Simulation summary

Q: What does LDA give for hexagonal MnTe [P63/mmc] (+2.4% biaxial strain parallel to (0001), zero out-of-plane strain)?
A: The density of states within about 0.2 eV of the Fermi level is 1.200 states/eV per atom, the mean Fermi velocity is 2.363 10⁵ m/s, the spin polarisation near the Fermi level is -31.94 %, the largest spin moment on one atom is 1.954 μB, the energy relative to the unstrained cell is 10.73 meV/atom and the mean in-plane stress, positive in tension is 3.991 GPa.
In the lab, unstrained MnTe (NiAs type, P63/mmc) shows an ordered moment of 5 μB (for Mn).

Task: estimate the PBEsol result for trigonal MoTiN [P3m1].
Answer: formation energy -1.01 eV per atom

Task: estimate the r²SCAN result for rhombohedral VGe2Sb [R3m].
Answer: lattice constant a 3.693 Å, lattice constant c 20.28 Å, density 6.613 g/cm³ and mean distance to the nearest neighbour 2.587 Å

Task: estimate the PBE result for spinel-type Al2HgSe4.
Answer: Poisson's ratio (Hill average) 0.325, longitudinal speed of sound in a polycrystal 4.081 km/s, transverse speed of sound in a polycrystal 2.077 km/s and elastic Debye temperature 241.1 K

Task: estimate the r²SCAN result for tetragonal IrWO6 [P4/mmm] (uniaxial strain ε = +1.2% along [001]).
Answer: lattice constant a 5.348 Å, lattice constant c 3.821 Å, density 7.172 g/cm³, mean distance to the nearest neighbour 1.893 Å, shortest distance from W to its first shell of neighbours 1.886 Å and longest distance from W to its first shell of neighbours 1.911 Å

Task: estimate the PBE result for orthorhombic Pt3CoSi8 [Cmmm] (at the lattice parameters of CoNi3Si8).
Answer: mean distance to the nearest neighbour 2.272 Å and mean distance from the Pt site to its 8 nearest neighbours 2.377 Å

Task: estimate the LDA (VWN) result for tetragonal Pd5PtMn2 [P4/mmm].
Answer: density of states within about 0.2 eV of the Fermi level 1.145 states/eV per atom, spin polarisation near the Fermi level 18.44 % and largest spin moment on one atom 3.772 μB

Task: estimate the PBE result for cubic TaK2Cl6 [Fm-3m].
Answer: density of states within about 0.2 eV of the Fermi level 0.702 states/eV per atom

Task: estimate the PBEsol result for orthorhombic ordered Ta0.25Nb0.75As0.25P0.75 [Pmm2] (uniaxial strain ε = -0.75% along [100]).
Answer: lattice constant a 3.309 Å, lattice constant b 3.368 Å, lattice constant c 11.40 Å, density 8.204 g/cm³, mean distance to the nearest neighbour 2.523 Å and shortest distance from Ta to its first shell of neighbours 2.522 Å

Task: estimate the PBEsol result for monoclinic NiPt2TiSi4 [Pm] ((010) in-plane biaxial strain of +1.6%).
Answer: volume 14.6 Å³ per atom

Q: What does GFN1-xTB (tight binding) give for SnSiGe2 [P3m1] (P3m1 order with 33% unlike pairs)?
A: The volume is 25.5 Å³ per atom.

Q: What does PBEsol give for hexagonal CuLi4AsF3 [P6/mmm] (uniaxial strain ε = +2.25% along [0001]) (remark: doubtful: the cell may not be fully relaxed)?
A: The lattice constant a is 5.143 Å, the density is 3.219 g/cm³, the mean distance to the nearest neighbour is 2.001 Å, the shortest distance from Li to its first shell of neighbours is 1.854 Å, the longest distance from Li to its first shell of neighbours is 1.854 Å and the mean transverse strain is -0.439 %.

Task: estimate the PBEsol result for Zn2SnSiO6 [R3].
Answer: volume 9.9 Å³ per atom

Task: estimate the PET-OMat-S (machine-learned potential) result for Sn3Ge2Si9 [R3m].
Answer: lowest optical phonon at the zone centre (negative if imaginary) 13.56 cm⁻¹

Task: estimate the PBE+U result for cubic NiInRb2F6 [Fm-3m].
Answer: lattice constant a 8.722 Å

Q: What does MACE-MPA-0 (machine-learned potential) give for orthorhombic MoCr2N3 [Immm] (remark: without LO-TO splitting)?
A: The highest zone-center phonon is 431 cm⁻¹.